DFT results

At the transition-state theory on optB88-vdW//r2SCAN+rVV10 level, the reaction O-H* + MoO2(acac)2 → O-MoO2(acac)* + Hacac (MoO2(acac)2 = bis(acetylacetonato)dioxomolybdenum) at a full inhibitor layer of acetylacetone (enol) (bound by Hacac + OH* → C5H7O2* + H2O; 3.6 per nm²) on a-Al2O3 with an OH site density of 7.2 sites/nm² (1.11 nm² cell, gas at 10 Pa) (remark: not checked against measurements; crowded by its periodic images; one patch of a glass that a learned potential made; the slab has a lower form; with estimated vibrations) shows an Arrhenius parameter Ea for the rate constant from the adsorbed state at 250 °C of 2.36 eV and a log10[k(250 °C)/s⁻¹] for the adsorbed precursor state reacting of -12.6.